DFT-HSE06 gives Sr5Nb2V2O15 (P3m1) a density of 5.350 g/cm3, an average distance from each atom to its closest neighbor of 1.996 Å, an a-axis lattice constant of 5.535 Å, a c-axis length of 11.30 Å, a mean Nb–neighbor distance (3 nearest neighbors) of 1.866 Å and a mean V–neighbor distance (3 nearest neighbors) of 1.746 Å.
DFT-PBEsol gives CsRb2In9 (I-4m2) a density of 5.376 g/cm3, an average distance from each atom to its closest neighbor of 3.139 Å, an a-axis lattice constant of 7.030 Å, a c-axis length of 16.72 Å, a mean Cs–neighbor distance (16 nearest neighbors) of 4.108 Å and a mean Rb–neighbor distance (16 nearest neighbors) of 4.147 Å.
DFT-r2SCAN predicts that Cs2Au2I5Br (Fmm2) has a density of 5.510 g/cm3, an average distance from each atom to its closest neighbor of 2.930 Å, an average Br nearest-neighbor distance of 2.466 Å and an average I nearest-neighbor distance of 2.671 Å.
DFT-PBEsol gives Pd2Pb (Pnma) a density of 13.26 g/cm3, an average distance from each atom to its closest neighbor of 2.777 Å, an a-axis lattice constant of 5.814 Å, a unit-cell parameter b of 4.136 Å, a c-axis length of 8.750 Å and a mean Pb–neighbor distance (10 nearest neighbors) of 2.857 Å.